First-principles data

Formula  Symmetry  Theory  Result
YPt<sub>3</sub>As  I4mm, no. 107  r2SCAN meta-GGA  bulk modulus B<sub>0</sub> 168 GPa
CsMnRhCl<sub>6</sub>  P312, no. 149  r²SCAN+U+rVV10  paramagnetic Curie–Weiss temperature 0.35 K
La4SbS3  Pmmm  r²SCAN+rVV10  atomic volume 27.7 Å3/atom
KBa2PaSe5  Immm  r²SCAN+rVV10  calculated bandgap 1.31 eV